Calculations on an ordered monolayer of the amine C12H27N (R-NH2 → RNH2*, R = dodecyl) on pristine (0001) facet of Ru with BEEF-vdW on rev-vdW-DF2 geometries (remark: not checked against measurements; a small difference, which magnifies errors) yield a reaction energy per additional molecule as coverage goes from 3.97 to 4.54 nm⁻² (negative if favourable) of -0.7 eV and a reaction energy per additional molecule as coverage goes from 4.54 to 5.29 nm⁻² (negative if favourable) of -2.5 eV.

With transition-state theory on r²SCAN on r²SCAN+rVV10 geometries, we obtain for one Cl2 molecule in low-density non-crystalline SiO₂ (remark: not checked against measurements; the glass is a bond-switching model; uncertain by an order of magnitude or more; a real film may be far more permeable) a 5-cell median of log₁₀ permeability at 200 °C in the dilute limit, with permeability in mol·m/(m²·s·Pa) of -18.4, a 5-cell median of log₁₀ permeability at 400 °C in the dilute limit, with permeability in mol·m/(m²·s·Pa) of -17.3 and a 5-cell median of log₁₀ permeability at 900 °C in the dilute limit, with permeability in mol·m/(m²·s·Pa) of -16.1.